1. Ni substituting for W at the (112)[1-10] symmetric tilt grain boundary in C11b WSi2, one solute atom per 0.82 nm²: DFT (PBEsol) (remark: not checked against measurements) E_seg at the most stable segregation site, relative to a substitutional site in bulk WSi₂ (negative if bound) -0.53 eV
2. Sb substituting for Si at the tetragonal WSi₂(110)/N-terminated TiN(111) coincidence interface, Si replaced by a solute atom 1.9 Å from the interface, coverage one solute per 0.71 nm², 4 and 9 surface cells matched, relative rotation 0.2°, TiN strained 1.2% and 0.4%: r2SCAN meta-GGA (remark: not checked against measurements; an idealized interface, with no sites tried inside the TiN) segregation energy relative to a substitutional site in bulk WSi₂ (negative = favorable segregation) -0.75 eV